DFT results

compound & system & theory & remark & energy of the solute at its most stable segregation site minus that on a substitutional site in bulk TiSi$_{2}$ [eV] \\
\hline
W_Ti at the (011) twin boundary in C54 TiSi$_{2}$ & solute coverage of one atom per 1.13 nm², a < b < c setting & PBEsol & not checked against measurements & 0.09 \\
phosphorus substituted for silicon at the coherent interface between C54-phase TiSi$_{2}$(001) and oxygen-terminated alpha-quartz SiO$_{2}$(0001) & solute coverage of one atom per 0.59 nm², surface unit cells matched 1:1, relative rotation 0.1°, -2.9% and -3.4% strain on SiO$_{2}$, a < b < c setting & r²SCAN & not checked against measurements; an idealized interface, with no sites tried inside the SiO2 & -0.34 \\